Calculated properties

monoclinic K2HfF4BrCl in Cm, monoclinic was studied in GGA-PBEsol, where its volume per atom equals 22 Å³ per atom.
L13 Pt3Cu was studied in SOGGA, where its volume per atom equals 14 Å³ per atom.
Within HSE, Fr4BiAsP4 in Fmm2 is found to have a calculated E_gap of 1.0 eV.
trigonal InAl2PAs2 in P3m1, trigonal (+2% uniaxial strain along [0001]) was studied in r²SCAN, where its volume per atom equals 24 Å³ per atom.
Within MS0, rhombohedral Zr3O in R-3c, rhombohedral is found to have a ΔHf of -1.5 eV atom⁻¹.
tetragonal BaCuGaSn2 in I4mm, tetragonal was studied in r²SCAN, where its calculated density equals 6.809 g/cm³, its mean distance to the closest neighbouring atom equals 2.776 angstrom, its cell length a equals 4.736 angstrom, its unit-cell parameter c equals 11.05 angstrom and its mean distance d_avg of the 5 nearest atoms from the Cu site equals 2.665 angstrom.
Within r²SCAN+D3(BJ), trigonal HfTiSe2Te2 in P-3m1, trigonal (+1% uniaxial strain along [11-20]) is found to have a lowest optical phonon frequency at Γ (imaginary shown as negative) of 26.09 1/cm.
Within optB86b-vdW, rhombohedral NbS2 in R-3m, rhombohedral is found to have a density of states within about 0.2 eV of the Fermi energy of 0.597 states/eV per atom and a Fermi velocity averaged over the Fermi surface of 4.353 10⁵ m/s.
Within r²SCAN, AgCuAl2Te4 in I-4 (+1% biaxial strain in the (100) plane) is found to have a unit-cell parameter c of 12.24 angstrom, a calculated density of 5.223 g/cm³, a mean distance to the closest neighbouring atom of 2.638 angstrom, a smallest first-neighbour distance of tellurium of 2.607 angstrom, a distance from tellurium to the furthest atom in its first coordination sphere of 2.778 angstrom and a strain along the (100) plane normal of -1.192 %.
Within GAM, CsO in Cmce (+2.25% uniaxial strain along [010], other dimensions held) (remark: doubtful) is found to have an average electronic part of the relative permittivity of 3.215 and a long-wavelength refractive index n∞ averaged over polarisation directions of 1.793.
cubic TiAu3 in Pm-3m, cubic was studied in r²SCAN, where its lowest optical phonon frequency at Γ (imaginary shown as negative) equals 66.07 1/cm.
Within MACE-MPA-0 (machine-learned potential), rhombohedral Mg7Se6Te in R3m, rhombohedral is found to have an incompressibility of 48 GPa.
tetragonal BaMn2BiAs in I4mm, tetragonal was studied in GGA-PBEsol (remark: not the ground state), where its vt (polycrystal) equals 2.120 km s⁻¹ and its θD from the mean sound velocity equals 250.0 K.
Within HSE, Ca2Zn2GeSn in P-6m2 (on the lattice of Sr2Zn2GeSn) is found to have a density of states within about 0.2 eV of the Fermi energy of 0.193 states/eV per atom.
hexagonal TiPdAl in P63/mmc, hexagonal (+2% biaxial strain in the (0001) plane, other dimensions held) was studied in r²SCAN, where its mean distance to the closest neighbouring atom equals 2.634 angstrom, its smallest first-neighbour distance of palladium equals 2.623 angstrom and its distance from palladium to the furthest atom in its first coordination sphere equals 2.940 angstrom.
trigonal TiMo3S6Te2 in P3m1, trigonal was studied in rVV10 (remark: without LO-TO splitting), where its top zone-centre optical mode equals 417 1/cm.
Within MS-PBEl, rhombohedral AuAlS2 in R-3m, rhombohedral is found to have a reciprocal of the direction-averaged inverse hole effective mass of 0.641 mₑ.
trigonal SnGe2 in P-3m1, trigonal (+1% biaxial strain in the (0001) plane, other dimensions held) was studied in BEEF-vdW, where its density of states within about 0.2 eV of the Fermi energy equals 0.083 states/eV per atom, its strain energy equals 1.691 meV atom⁻¹ and its mean biaxial stress (tension positive) equals 1.062 GPa.
monoclinic K2GeSeTe in P21/m, monoclinic was studied in optB88-vdW, where its calculated E_gap equals 0.9 eV.
Within GAM, alpha-NaAlO2 in R-3m, rhombohedral is found to have a 50th-percentile optical transition energy of 11.84 eV.
Within r²SCAN+SOC, orthorhombic Mo2Ru3Ir2Rh in Amm2, orthorhombic is found to have a density of states within about 0.2 eV of the Fermi energy of 0.499 states/eV per atom.
monoclinic BeCdSe2 in Cm, monoclinic (-1.5% biaxial strain in the (010) plane) was studied in mBEEF, where its strain energy equals 4.274 meV atom⁻¹ and its mean biaxial stress (tension positive) equals -1.953 GPa.
Within r²SCAN, Y3InN in Pm-3m is found to have an incompressibility of 92 GPa.
Within HSE, tetragonal Li3UO4 in I4/mmm, tetragonal (+1% uniaxial strain along [100]) is found to have a maximum local spin moment of 1.075 μB.